With DFT-r2SCAN, we obtain for AsAtO5 (Cc, monoclinic) a V/N of 15.5 Å³ per atom.

With DFT-r2SCAN, we obtain for ZnAl2(SeO3)4 (Pc, monoclinic) a density of states effective mass for electrons of 4.3 m_0, a 300 K effective density of conduction-band states N_C of 2.2e+20 cm⁻³, a CB1–CB2 separation of 0.03 eV, a hole effective mass of 11 m_0, a hole density-of-states effective mass of 12 m_0 and an effective valence band density of states (300 K) of 1.1e+21 cm⁻³.

Calculations on V2NiAl (P4/mmm) with DFT-r2SCAN yield a 3d orbital population per V atom (occupied states) of 4.0, a barycentre of the filled part of the V 3d band referenced to the Fermi energy of -1.60 eV, a 3d orbital population per Ni atom (occupied states) of 8.8, a barycentre of the filled part of the Ni 3d band referenced to the Fermi energy of -2.04 eV, a 3p orbital population per Al atom (occupied states) of 2.6 and a barycentre of the filled part of the Al 3p band referenced to the Fermi energy of -3.15 eV.

With r2SCAN+rVV10 shifted to the HSE06 gap, we obtain for InSbSe (Cm, monoclinic) a refractive index n (λ → ∞) of 3.44, a high-frequency dielectric constant of 11.8, a n at 589 nm of 4.26, an optical birefringence (λ → ∞) of 0.293, a refractive-index anisotropy at 589 nm of 0.592 and a direct-transition absorption onset at α = 1 × 10⁴ cm⁻¹ of 1.40 eV.

With r2SCAN+rVV10, we obtain for C20H22N2O (P1, triclinic) a m_e* at 4° from [110] of 3.9 m_0, a m_e* at 3° from [1−10] of 8.5 m_0 and an effective mass of electrons at an angle of 3° to the normal of the ab plane of 29 m_0.

With DFT-r2SCAN, we obtain for Ta3Mo2Pt (P4/mmm, tetragonal) a bulk modulus B_0 of 245 GPa.

Calculations on Cs2TlTiCl6 (P-1, triclinic) with r2SCAN+U+rVV10 yield a magnitude of the Ti spin magnetic moment with spin-orbit coupling of 0.83 μB and a total spin magnetic moment with spin-orbit coupling of 1.00 μB per formula unit.

Calculations on BaSeS (Cmcm, orthorhombic) with r2SCAN+rVV10 yield an effective electron mass in the c direction of 0.44 m_0, an electron effective mass along the a axis of 0.84 m_0 and an electron m* (∥ b) of 1.5 m_0.

Calculations on MnCoRhAl (F-43m, cubic) with DFT-r2SCAN yield an unscreened intraband plasma energy of 3.84 eV, a ħω of the lowest plasmon of 16.79 eV, a total solar absorptance of an opaque surface of 45 %, a visible light transmittance of a 10 nm film of 18 % and an average imaginary part of the interband relative permittivity (800–2500 nm) of 22.

Calculations on PuAm2O6 (P-3m1, trigonal) with r2SCAN+U yield an avg. Bader charge (Pu) of 2.52 e, an avg. Bader charge (Am) of 2.35 e and an avg. Bader charge (O) of -1.20 e.

With DFT-r2SCAN, we obtain for CsTmP4O12·6H2O (C2/c) an elastic stiffness C46 of 2.3 GPa.

Calculations on La4Ce3YN8 (R-3m, rhombohedral) with DFT-r2SCAN yield a minimum cerium–nitrogen bond distance d_min of 2.51 angstrom, a minimum yttrium–nitrogen bond distance d_min of 2.51 angstrom and a minimum lanthanum–nitrogen bond distance d_min of 2.64 angstrom.